Simulation summary

Compound & Symmetry & Functional & Net moment [μB per atom] \\
\hline
MnBi$_2$ScO$_6$ & R3 & DFT-r2SCAN & 0.40 \\
τ-boride Co$_{21}$Ta$_2$B$_6$ & - & DFT (LDA) & 0.57 \\